compound; symmetry; case; method; volume [A^3/atom]
Ca₂PbCl₆; P3̄1m; under biaxial strain of +1.5% in the (0001) plane; HSE06+D3; 30.3